DFT results

PBEsol run on PrMg5Pt3 (space group Amm2) finished: density = 7.94 g/cm3, electronic DOS g(EF) = 0.44 per eV per atom
r2SCAN run on MgVO3 (space group Pnma) finished: density = 3.60 g/cm3, signed distance to the hull of all other phases (positive above) = 23 meV atom⁻¹, energy of cohesion = 5.77 eV/atom
r2SCAN run on Mn2GeAs (space group P-6m2) finished: density = 6.39 g/cm3, energy of cohesion = 3.60 eV/atom, electronic DOS g(EF) = 0.36 per eV per atom
PBE run on zinc manganite (ZnMn₂O₄) (space group #74) finished: density = 5.26 g/cm3, signed distance to the hull of all other phases (positive above) = 77 meV atom⁻¹, energy of cohesion = 4.59 eV/atom, electronic DOS g(EF) = 0.02 per eV per atom; vs experiment: ZnMn2O4 (hetaerolite, I41/amd): density 5.18 g/cm³
PBE run on CeW2B6 (space group Immm) finished: density = 10.03 g/cm3, signed distance to the hull of all other phases (positive above) = 6 meV atom⁻¹, energy of cohesion = 7.02 eV/atom, electronic DOS g(EF) = 0.25 per eV per atom
r2SCAN+rVV10 run on CsCuHgSe₂ (space group #66) finished: density = 6.89 g/cm3, energy of cohesion = 2.83 eV/atom
PBE run on B₅Ta₂W (space group #63) finished: density = 13.06 g/cm3, signed distance to the hull of all other phases (positive above) = 5 meV atom⁻¹, energy of cohesion = 7.58 eV/atom, electronic DOS g(EF) = 0.31 per eV per atom
PBE run on GdIr2Sn (space group Fm-3m) finished: density = 14.43 g/cm3, signed distance to the hull of all other phases (positive above) = 267 meV atom⁻¹, energy of cohesion = 5.77 eV/atom, electronic DOS g(EF) = 0.90 per eV per atom
r2SCAN run on OsZr (space group #221) finished: density = 13.33 g/cm3, energy of cohesion = 7.53 eV/atom, electronic DOS g(EF) = 0.18 per eV per atom
r2SCAN+U run on CoF₄Rb (space group #14) finished: density = 4.08 g/cm3, signed distance to the hull of all other phases (positive above) = 11 meV atom⁻¹
r2SCAN+rVV10 run on BrClRb₂ (space group #166) finished: density = 3.17 g/cm3, signed distance to the hull of all other phases (positive above) = 7 meV atom⁻¹, energy of cohesion = 3.24 eV/atom
PBE run on N₃V₄Zr₂ (space group #113) finished: density = 6.48 g/cm3, signed distance to the hull of all other phases (positive above) = 33 meV atom⁻¹, energy of cohesion = 6.62 eV/atom, electronic DOS g(EF) = 0.62 per eV per atom
PBE run on EuIr₅P₃ (space group #63) finished: density = 13.60 g/cm3, signed distance to the hull of all other phases (positive above) = 92 meV atom⁻¹, energy of cohesion = 6.03 eV/atom, electronic DOS g(EF) = 0.60 per eV per atom
r2SCAN+rVV10 run on Hf₃NSn (space group #221) finished: density = 12.63 g/cm3, signed distance to the hull of all other phases (positive above) = 278 meV atom⁻¹, energy of cohesion = 6.47 eV/atom, electronic DOS g(EF) = 1.07 per eV per atom
r2SCAN run on Cd₂Na₂O₇Si₂ (space group #5) finished: density = 3.95 g/cm3, signed distance to the hull of all other phases (positive above) = 48 meV atom⁻¹, energy of cohesion = 4.83 eV/atom
r2SCAN+U run on Co₃O₁₂Si₄ (space group #5) finished: density = 3.87 g/cm3, signed distance to the hull of all other phases (positive above) = 120 meV atom⁻¹